DFT results

gas-phase reaction Sb(OiPr)3 + H2O → Sb(OH)(OiPr)2 + iPrOH by transition-state theory on CCSD(T)//PBE0-D3(BJ) (remark: not checked against measurements; the barrier from the reactants' complex may be much higher) -> log10 of the rate per molecule in s⁻¹ under 100 Pa of the co-reactant (200 °C) -2.8, log10 of the rate per molecule in s⁻¹ under 100 Pa of the co-reactant (300 °C) -2.0, log10 of the rate per molecule in s⁻¹ under 100 Pa of the co-reactant (400 °C) -1.4
gas-phase reaction SnMe(NMe2)3 + NH3 → Sn(NH2)(NMe2)3 + CH4 by transition-state theory on r2SCAN-D4//PBE0-D3(BJ) (remark: not checked against measurements; the barrier from the reactants' complex may be much higher) -> log10 of the rate per molecule in s⁻¹ under 100 Pa of the co-reactant (200 °C) -13.7, log10 of the rate per molecule in s⁻¹ under 100 Pa of the co-reactant (300 °C) -10.9, log10 of the rate per molecule in s⁻¹ under 100 Pa of the co-reactant (400 °C) -8.8
gas-phase reaction ScCp3 + HF → ScCp2F + CpH by transition-state theory on ωB97M(2)//PBE0-D3(BJ) (remark: not checked against measurements; the reactants first form a complex; the barrier from the reactants' complex may be much higher) -> log10 of the rate per molecule in s⁻¹ under 100 Pa of the co-reactant (400 °C) 6.6
gas-phase reaction Rh(hfac)3 + H2 → RhH(hfac)2 + Hhfac, hfac: hexafluoroacetylacetonato by transition-state theory on ωB97M(2)//PBE0-D3(BJ) (remark: not checked against measurements; oxidative addition wasn't searched) -> log10 of the rate per molecule in s⁻¹ under 100 Pa of the co-reactant (200 °C) -12.2, log10 of the rate per molecule in s⁻¹ under 100 Pa of the co-reactant (300 °C) -9.1, log10 of the rate per molecule in s⁻¹ under 100 Pa of the co-reactant (400 °C) -6.9
gas-phase reaction Sn(dmamp)2 + NH3 → Sn(NH2)(dmamp) + Hdmamp, dmamp: 1-dimethylamino-2-methyl-2-propoxo by transition-state theory on r2SCAN-D4//PBE0-D3(BJ) (remark: not checked against measurements; the saddle lies below the separated products; the barrier from the reactants' complex may be much higher) -> log10 of the rate per molecule in s⁻¹ under 100 Pa of the co-reactant (200 °C) -3.3, log10 of the rate per molecule in s⁻¹ under 100 Pa of the co-reactant (300 °C) -2.3, log10 of the rate per molecule in s⁻¹ under 100 Pa of the co-reactant (400 °C) -1.6
gas-phase reaction SiH2(NHtBu)2 + H2O → SiH(NHtBu)2(OH) + H2 by transition-state theory on PBE0-D3(BJ) (remark: not checked against measurements; the barrier from the reactants' complex may be much higher) -> log10 of the rate per molecule in s⁻¹ under 100 Pa of the co-reactant (200 °C) -10.7, log10 of the rate per molecule in s⁻¹ under 100 Pa of the co-reactant (300 °C) -8.5, log10 of the rate per molecule in s⁻¹ under 100 Pa of the co-reactant (400 °C) -7.0
gas-phase reaction TaMe5 + NH3 → TaMe4(NH2) + CH4 by transition-state theory on CCSD(T)//PBE0-D3(BJ) (remark: not checked against measurements; the barrier from the reactants' complex may be much higher) -> log10 of the rate per molecule in s⁻¹ under 100 Pa of the co-reactant (200 °C) -2.0, log10 of the rate per molecule in s⁻¹ under 100 Pa of the co-reactant (300 °C) -1.2, log10 of the rate per molecule in s⁻¹ under 100 Pa of the co-reactant (400 °C) -0.7
gas-phase reaction Ir(MeCp)(CO)2 + H2 → IrH(CO)2 + MeCpH by transition-state theory on PBE0-D3(BJ) (remark: not checked against measurements; the saddle lies below the separated products; oxidative addition wasn't searched) -> log10 of the rate per molecule in s⁻¹ under 100 Pa of the co-reactant (200 °C) -12.2, log10 of the rate per molecule in s⁻¹ under 100 Pa of the co-reactant (300 °C) -9.5, log10 of the rate per molecule in s⁻¹ under 100 Pa of the co-reactant (400 °C) -7.5
gas-phase reaction SiMe3(NC4H8) + H2O → SiMe2(NC4H8)(OH) + CH4, NC4H8: pyrrolidino by transition-state theory on r2SCAN-D4//PBE0-D3(BJ) (remark: not checked against measurements; the barrier from the reactants' complex may be much higher) -> log10 of the rate per molecule in s⁻¹ under 100 Pa of the co-reactant (200 °C) -16.8, log10 of the rate per molecule in s⁻¹ under 100 Pa of the co-reactant (300 °C) -13.6, log10 of the rate per molecule in s⁻¹ under 100 Pa of the co-reactant (400 °C) -11.2
gas-phase reaction AsMe3 + H2O → AsMe2(OH) + CH4 by transition-state theory on ωB97M(2)//PBE0-D3(BJ) (remark: not checked against measurements; the barrier from the reactants' complex may be much higher) -> log10 of the rate per molecule in s⁻¹ under 100 Pa of the co-reactant (200 °C) -25.7, log10 of the rate per molecule in s⁻¹ under 100 Pa of the co-reactant (300 °C) -20.6, log10 of the rate per molecule in s⁻¹ under 100 Pa of the co-reactant (400 °C) -17.1
the gas-phase reaction Sn(OEt)4 + H2O → Sn(OH)(OEt)3 + EtOH by transition-state theory on ωB97M-V//PBE0-D3(BJ) (remark: not checked against measurements; the saddle lies below the separated products; the reactants first form a complex; the barrier from the reactants' complex may be much higher) -> log10 of the rate per molecule in s⁻¹ under 100 Pa of the co-reactant (200 °C) 2.9, log10 of the rate per molecule in s⁻¹ under 100 Pa of the co-reactant (300 °C) 2.8, log10 of the rate per molecule in s⁻¹ under 100 Pa of the co-reactant (400 °C) 2.7
gas-phase reaction V(OMe)4 + H2O → V(OH)(OMe)3 + MeOH by transition-state theory on ωB97M(2)//PBE0-D3(BJ) (remark: not checked against measurements; the barrier from the reactants' complex may be much higher) -> log10 of the rate per molecule in s⁻¹ under 100 Pa of the co-reactant (200 °C) -0.2, log10 of the rate per molecule in s⁻¹ under 100 Pa of the co-reactant (300 °C) 0.3, log10 of the rate per molecule in s⁻¹ under 100 Pa of the co-reactant (400 °C) 0.7
gas-phase reaction WH6 + NH3 → WH5(NH2) + H2 by transition-state theory on ωB97M-V//PBE0-D3(BJ) (remark: not checked against measurements; the reactants first form a complex; the barrier from the reactants' complex may be much higher) -> log10 of the rate per molecule in s⁻¹ under 100 Pa of the co-reactant (200 °C) 3.3, log10 of the rate per molecule in s⁻¹ under 100 Pa of the co-reactant (300 °C) 3.3, log10 of the rate per molecule in s⁻¹ under 100 Pa of the co-reactant (400 °C) 3.3
the gas-phase reaction SiH3(NSi2H6) + NH3 → SiH2(NH2)(NSi2H6) + H2, NSi2H6: disilylamido by transition-state theory on ωB97M-V//PBE0-D3(BJ) (remark: not checked against measurements; the barrier from the reactants' complex may be much higher) -> log10 of the rate per molecule in s⁻¹ under 100 Pa of the co-reactant (200 °C) -13.6, log10 of the rate per molecule in s⁻¹ under 100 Pa of the co-reactant (300 °C) -10.9, log10 of the rate per molecule in s⁻¹ under 100 Pa of the co-reactant (400 °C) -8.9
gas-phase reaction In(NMe2)3 + H2S → In(NMe2)2(SH) + HNMe2 by transition-state theory on r2SCAN-D4//ωB97M-V (remark: not checked against measurements; the reactants first form a complex; the barrier from the reactants' complex may be much higher) -> log10 of the rate per molecule in s⁻¹ under 100 Pa of the co-reactant (200 °C) 6.7, log10 of the rate per molecule in s⁻¹ under 100 Pa of the co-reactant (300 °C) 5.9, log10 of the rate per molecule in s⁻¹ under 100 Pa of the co-reactant (400 °C) 5.4
the gas-phase reaction Rh(C5Me5)(CO)2 + H2 → RhH(CO)2 + C5Me5H by transition-state theory on r2SCAN-D4//PBE0-D3(BJ) (remark: not checked against measurements; the saddle lies below the separated products; oxidative addition wasn't searched) -> log10 of the rate per molecule in s⁻¹ under 100 Pa of the co-reactant (200 °C) -11.9, log10 of the rate per molecule in s⁻¹ under 100 Pa of the co-reactant (300 °C) -9.2, log10 of the rate per molecule in s⁻¹ under 100 Pa of the co-reactant (400 °C) -7.3